DFT results

PET-OMat-S (machine-learned potential) predicts that SrCuSn2Si [I4mm, tetragonal] has a B0 of 56 GPa. GGA-PBEsol predicts that BaCaPt2O6 [Amm2, orthorhombic] has an atomic volume of 12.4 Å³/atom.